SnZrHfO₆ in P2₁/c, no. 14 (spin polarization neglected) was studied in r2SCAN+rVV10, where its calculated band gap equals 2.40 eV.

Within DFT (r2SCAN), Li₃WO₅H in P1̄, no. 2 is found to have a calculated band gap of 4.19 eV.

Pr2B4O8ICl in P-1 was studied in hybrid DFT (HSE06) (remark: 4f levels left out), where its calculated band gap equals 3.69 eV.

Y2MnNi2Si5 in Ibam was studied in DFT (r2SCAN), where its calculated band gap equals 0.00 eV.